Formula  Space group  Case  Functional  Remark  Ionization potential [eV]
ErVO4 (erbium vanadate)  I41/amd  (1 0 1) surface, outermost layer Er, subsurface 2 O, from the bulk band edges  hybrid DFT (HSE06)  4f levels left out  6.87
(1 3 0)-oriented CaFe5O7 surface  Cmcm  outermost layer CaO (out of CaO3), subsurface 2 O, 2 Fe, 2 O (out of CaO3), 2 Fe, 2 O, 2 Fe, 2 O, 2 Fe, CaO3, 2 Fe, 2 O, 2 O, 2 Fe, CaO3 and 2 Fe, from the bulk band edges  r2SCAN+U  -  4.07